Calculated properties

crystal, case, method, remark, minimum bond distance r_min(O–Mg) [Å], longest O–Mg bond length [Å], O–W(ads) bond length [Å]
clean MgO(100), "surface O atom (bonded to 4 Mg, and to W of the adsorbate; 0.5 Å above the adsorbate-free surface's top heavy atom) beside intact adsorbed WF6, adsorption density 0.71 nm⁻²", r2SCAN+rVV10, a bond of the surface opens, 2.27, 2.28, 1.94